TaNbP2 [Imm2] by PET-OMAD-S (machine-learned potential) -> total-energy difference E − E(ordered C2) -0.714 meV per atom
Nb4AsP3 [Cc], Cc order with 50% unlike pairs by DFT-PBE (remark: doubtful: it includes the strain energy of another functional's geometry) -> total-energy difference E − E(ordered C2) -1.309 meV per atom